An In atom (neighbours O at 2.06, 2.08, 2.12, 2.22, 2.41 and 2.44 Å; nearest metal Zn at 2.99 Å; 5.47 Å from the defect) at an O vacancy holding one H (charge 0; as H on metal; the missing O was bonded to 1 In, 1 Ga and 1 Zn; nearest metals Ga at 1.3 Å, Zn at 2.2 Å, In at 2.3 Å, In at 3.1 Å and Ga at 3.5 Å) in a-InGaZnO4 (cooling rate 270 K/ps) was studied in HSE06 on r2SCAN geometries (remark: a learned potential made the glass; it may ionize in a larger cell; this form is never the stable one in HSE06), where its s-orbital spin population in the atom's PAW sphere equals 0.002 electrons, its p component of the local spin magnetization in the PAW sphere equals 0.000 electrons and its d-orbital spin population in the atom's PAW sphere equals 0.000 electrons.